Computed values

crystal, case, method, remark, "added-H formation energy with H₂ at 0 K as reference, no corrections [eV]"
a shorted capacitor of polar (Pca21) Hf0.5Zr0.5O2 (001) between Mo(110) electrodes, "8 cation planes thick, ordered alloy, bcc Mo strained to fit the film, abrupt single-domain model, polarization counted from cubic fluorite, polarized from bottom to top, with one added H atom between cation planes 4 and 5 from the bottom, one per 79 Å², neutral cell", PBEsol on r2SCAN+rVV10 geometries, not checked against measurements; includes a change in the film far from the defect, 1.04
shorted metal-ferroelectric-metal structure of Pca2_1 Hf₀.₅Zr₀.₅O₂(001) with Ti-terminated TiN(111) as top and bottom electrodes, "8 cation planes thick, ordered alloy, rock-salt TiN strained to fit the film, abrupt single-domain model, polarization counted from cubic fluorite, polarized from bottom to top, with one added H atom between cation planes 5 and 6 from the bottom, one per 79 Å², neutral cell", LDA on r2SCAN+rVV10 geometries, not checked against measurements; the film became distorted at an interface, -0.13